Simulation summary

With r²SCAN, we obtain for Fe3Si4 in I4/mmm, tetragonal a density of 6.169 g/cm³, a mean nearest-neighbour distance of 2.343 Å, an a of 2.892 Å, a lattice parameter c of 18.01 Å and an average Fe-site bond length (first coordination sphere) of 2.537 Å.
With PBEsol, we obtain for Pb7Sn3 in C2/m a density of 10.34 g/cm³, a mean nearest-neighbour distance of 3.385 Å, an a of 17.41 Å, a unit-cell parameter b of 4.945 Å, a lattice parameter c of 6.890 Å and a lattice parameter β (conventional cell) of 102.0 °.
With r²SCAN, we obtain for ordered Sn0.4375Si0.5625 in R3m, rhombohedral a density of 4.302 g/cm³, a mean nearest-neighbour distance of 2.503 Å, an a of 4.180 Å, a lattice parameter c of 82.94 Å and a mean distance d_avg of the 4 nearest atoms from the Sn site of 2.673 Å.
With r²SCAN, we obtain for ordered Cs0.5Rb0.5LuO2 in P-6m2, hexagonal a density of 7.752 g/cm³, a mean nearest-neighbour distance of 2.446 Å, an a of 3.432 Å, a lattice parameter c of 13.28 Å and a mean distance d_avg of the 6 nearest atoms from the Lu site of 2.274 Å.
Calculations on VSnTa2S8 in Pmm2, orthorhombic with r2SCAN+D3(BJ) yield a density of 5.401 g/cm³, a mean nearest-neighbour distance of 2.460 Å, an a of 3.375 Å, a unit-cell parameter b of 12.20 Å, a lattice parameter c of 5.884 Å and a mean distance d_avg of the 6 nearest atoms from the Sn site of 2.583 Å.
With r²SCAN, we obtain for In2Cu8PdNi in Immm, orthorhombic a density of 9.409 g/cm³, a mean nearest-neighbour distance of 2.467 Å, an a of 4.175 Å, a unit-cell parameter b of 7.244 Å, a lattice parameter c of 10.54 Å and a mean interatomic distance between palladium and its 14 nearest neighbouring atoms of 2.713 Å.
Calculations on YTeF in P4/nmm, tetragonal with HSE06 yield a density of 5.183 g/cm³, a mean nearest-neighbour distance of 2.876 Å, an a of 4.855 Å, a lattice parameter c of 6.401 Å and a mean distance d_avg of the 4 nearest atoms from the Te site of 3.020 Å.
With r²SCAN, we obtain for hafnium(IV) sulfide in P21/c, monoclinic a density of 6.641 g/cm³, a mean nearest-neighbour distance of 2.536 Å, an a of 6.101 Å, a unit-cell parameter b of 6.361 Å, a lattice parameter c of 6.337 Å and a lattice parameter β (conventional cell) of 99.36 °. In experiments on HfS2 (P-3m1), the density is 6.03 g/cm³.
Calculations on FeCoNiPt in Pmmm with PBEsol yield a density of 12.82 g/cm³, a mean nearest-neighbour distance of 2.544 Å, a mean interatomic distance between nickel and its 12 nearest neighbouring atoms of 2.565 Å and a mean interatomic distance between platinum and its 12 nearest neighbouring atoms of 2.565 Å.
Calculations on Cr2Ti in Fd-3m, cubic with r²SCAN yield a density of 6.352 g/cm³, a mean nearest-neighbour distance of 2.551 Å, an a of 6.823 Å and a mean distance d_avg of the 16 nearest atoms from the Ti site of 2.860 Å. Experiment gives Cr2Ti (Fd-3m) a = 6.943 Å (C15).
Calculations on I8Br3Cl in P1, triclinic with r2SCAN+D3(BJ) yield a density of 4.306 g/cm³, a mean nearest-neighbour distance of 2.699 Å, an a of 7.265 Å, a unit-cell parameter b of 7.517 Å, a lattice parameter c of 9.593 Å and an average nearest-neighbor distance for bromine atoms of 2.614 Å.
Calculations on aluminium nitride in F-43m, cubic (+1.5% biaxial strain in the (001) plane) with r²SCAN yield a density of 3.226 g/cm³, a mean nearest-neighbour distance of 1.900 Å, a smallest first-neighbour distance of aluminum of 1.900 Å, a maximum first-shell bond length around aluminum of 1.900 Å and a (001) out-of-plane strain of -1.642 %. Measurements on unstrained AlN (P63mc) find a density of 3.2 g/cm³ (theoretical density).
Calculations on RhNi2Mg3 in P4/mmm with r²SCAN yield a density of 5.770 g/cm³, a mean nearest-neighbour distance of 2.627 Å, an a of 3.067 Å, a lattice parameter c of 8.972 Å and a mean distance d_avg of the 14 nearest atoms from the Mg site of 2.809 Å.
With r²SCAN, we obtain for chalcopyrite TlAgSe2 in I-42d, tetragonal a density of 6.671 g/cm³, a mean nearest-neighbour distance of 2.655 Å, an a of 6.176 Å, a lattice parameter c of 12.27 Å and a mean distance d_avg of the 4 nearest atoms from the Tl site of 2.697 Å.
With r²SCAN, we obtain for Al3Au2PtTi2Hf in Amm2, orthorhombic a density of 10.26 g/cm³, a mean nearest-neighbour distance of 2.595 Å, an a of 4.015 Å, a unit-cell parameter b of 11.54 Å, a lattice parameter c of 6.599 Å and a mean distance d_avg of the 9 nearest atoms from the Pt site of 2.634 Å.
With r²SCAN, we obtain for CrCa2N2 in C2/m, monoclinic a density of 3.440 g/cm³, a mean nearest-neighbour distance of 2.033 Å, an a of 10.86 Å, a unit-cell parameter b of 4.995 Å, a lattice parameter c of 6.546 Å and a lattice parameter β (conventional cell) of 119.4 °.
With r²SCAN, we obtain for SnAg4Co in C2/m, monoclinic a density of 9.684 g/cm³, a mean nearest-neighbour distance of 2.803 Å, an a of 9.160 Å, a unit-cell parameter b of 4.211 Å, a lattice parameter c of 5.730 Å and a lattice parameter β (conventional cell) of 109.1 °.
Calculations on IrV3GeSi3 in R3, rhombohedral with r²SCAN yield a density of 7.793 g/cm³, a mean nearest-neighbour distance of 2.429 Å, an a of 6.643 Å, a lattice parameter c of 8.396 Å and a mean distance d_avg of the 13 nearest atoms from the V site of 2.710 Å.
Calculations on Sr2H4Se3S in Cm, monoclinic with r2SCAN+D3(BJ) yield a density of 3.135 g/cm³, a mean nearest-neighbour distance of 1.748 Å, an a of 14.60 Å, a unit-cell parameter b of 4.775 Å, a lattice parameter c of 8.258 Å and a lattice parameter β (conventional cell) of 124.4 °.
Calculations on HfTiZnGa in I-4m2 with r²SCAN yield a density of 9.040 g/cm³, a mean nearest-neighbour distance of 2.834 Å, an a of 4.144 Å, a lattice parameter c of 7.732 Å and a mean distance d_avg of the 12 nearest atoms from the Hf site of 2.866 Å.
With r²SCAN, we obtain for SrTiN2 in R-3m a density of 5.299 g/cm³, a mean nearest-neighbour distance of 2.256 Å, an a of 3.200 Å, a lattice parameter c of 17.33 Å and a mean distance d_avg of the 6 nearest atoms from the Ti site of 2.151 Å.
Calculations on AlNiMn in P4/nmm, tetragonal with PBEsol yield a density of 6.915 g/cm³, a mean nearest-neighbour distance of 2.376 Å, an a of 2.777 Å, a lattice parameter c of 8.758 Å and a mean distance d_avg of the 8 nearest atoms from the Ni site of 2.442 Å.
With r²SCAN, we obtain for CdCaO2 in R-3m, rhombohedral a density of 5.747 g/cm³, a mean nearest-neighbour distance of 2.368 Å, an a of 3.382 Å, a lattice parameter c of 16.15 Å and a mean distance d_avg of the 6 nearest atoms from the Ca site of 2.364 Å.
Calculations on CuPt-ordered Ga0.5Al0.5As in R3m, rhombohedral with r²SCAN yield a density of 4.485 g/cm³, a mean nearest-neighbour distance of 2.455 Å, an a of 4.012 Å, a lattice parameter c of 19.65 Å and a d_min(Ga–any atom) of 2.458 Å.